DFT results

compound, symmetry, system, functional, remark, result, lab value
BaTiO₃, I4/m, under biaxial strain of +2% in the (001) plane, GGA-PBE, doubtful, hole eff. mass (directional harmonic avg.) 2.261 mₑ, -
Cd₂TeSe, Cm, +3% [010] uniaxial strain, vdW-DF-cx, -, "hole eff. mass (directional harmonic avg.) 0.184 mₑ; E_strained − E_unstrained 2.169 meV/atom; uniaxial stress (+ tensile, − compressive) 0.687 GPa", -
Hg₂ClI, I4mm, -, GLLB-SC, -, hole eff. mass (directional harmonic avg.) 0.882 mₑ, -
TiO₂, P4₂/nmc, using the HfO₂ cell parameters, GGA-PBEsol, -, hole eff. mass (directional harmonic avg.) 1.271 mₑ, "unstrained TiO2 (anatase, I41/amd): hole mass = 0.8 m_e"
ZrSiC2, P63mc, -3% biaxial strain in the (10-10) plane, GGA-PBEsol, "doubtful: the k-points may have missed a band edge, or a crossing of bands", hole eff. mass (directional harmonic avg.) 0.404 mₑ, -
lithium formate monohydrate (LiCH₃O₃), -, -, PBE+D3(BJ), doubtful, hole eff. mass (directional harmonic avg.) 5.616 mₑ, -
MgCdSn₂O₆, R3, under biaxial strain of +1.5% in the (10-10) plane, GGA-PBEsol, -, hole eff. mass (directional harmonic avg.) 2.152 mₑ; E_strained − E_unstrained 3.488 meV/atom; avg. in-plane stress (+ = tension) 3.278 GPa, -
Al₃P₂As, Imm2, -, GGA-PBEsol, -, hole eff. mass (directional harmonic avg.) 0.308 mₑ; arithmetic mean of the Voigt and Reuss shear moduli 43.65 GPa; Young's modulus (Voigt–Reuss–Hill average) 111.2 GPa; VRH Poisson's ratio 0.274; empirically estimated Vickers hardness 6.592 GPa, -
Sn₃GeSe₄, Pm, under biaxial strain of +1% in the (001) plane, rev-vdW-DF2, -, hole eff. mass (directional harmonic avg.) 0.366 mₑ; E_strained − E_unstrained 1.237 meV/atom; avg. in-plane stress (+ = tension) 0.795 GPa, -
YScSi2O7, C2, "+1.5% biaxial strain in the (001) plane, other dimensions held", LDA, doubtful, hole eff. mass (directional harmonic avg.) 2.201 mₑ, -
Ga₂GeSiO₇, Cm, -, GGA-PBEsol, doubtful, hole eff. mass (directional harmonic avg.) 2.015 mₑ, -
Sn4Hf3GeN8, Pm, -, LDA, -, hole eff. mass (directional harmonic avg.) 0.623 mₑ, -
Hf₃ZrO₈, Pmm2, under biaxial strain of +3% in the (010) plane, GGA-PBE, doubtful, hole eff. mass (directional harmonic avg.) 1.279 mₑ, -
AlVC2, R3m, -, GGA-PBEsol, -, hole eff. mass (directional harmonic avg.) 1.312 mₑ, -
La2ScInO6, P21/c, -2.4% biaxial strain in the (001) plane, GGA-PBEsol, -, hole eff. mass (directional harmonic avg.) 1.131 mₑ; E_strained − E_unstrained 13.59 meV/atom; avg. in-plane stress (+ = tension) -6.769 GPa, -
LiBS2, R3m, -, GGA-PBEsol, -, hole eff. mass (directional harmonic avg.) 0.771 mₑ, -
Al₂Ga₂SiO₈, C2/m, -0.8% [100] uniaxial strain, GGA-PBEsol, -, "hole eff. mass (directional harmonic avg.) 3.193 mₑ; E_strained − E_unstrained 0.405 meV/atom; uniaxial stress (+ tensile, − compressive) -1.276 GPa", -
aphthitalite (K₃NaS₂O₈), -, "+2.4% biaxial strain parallel to (10-10), zero out-of-plane strain", GGA-PBEsol, doubtful, hole eff. mass (directional harmonic avg.) 4.789 mₑ, -
Pb3ZrTi2O9, Pmm2, -, r²SCAN, doubtful, hole eff. mass (directional harmonic avg.) 0.547 mₑ, -
WMoSSe₃, P3m1, -, GLLB-SC, -, hole eff. mass (directional harmonic avg.) 0.874 mₑ, -
Ca₂SnTeO₆, C2/m, under biaxial strain of +0.5% in the (001) plane, GGA-PBE, doubtful, hole eff. mass (directional harmonic avg.) 1.113 mₑ, -
CaO2, I4/mmm, -, r²SCAN, doubtful, hole eff. mass (directional harmonic avg.) 2.004 mₑ, -
Si₂CO₆, C2, -, PBE+D3, -, hole eff. mass (directional harmonic avg.) 2.712 mₑ, -
2H-PbI₂, -, under biaxial strain of -2.4% in the (0001) plane, PBEsol+D3(BJ), -, hole eff. mass (directional harmonic avg.) 0.390 mₑ; E_strained − E_unstrained 4.140 meV/atom; avg. in-plane stress (+ = tension) -0.737 GPa, -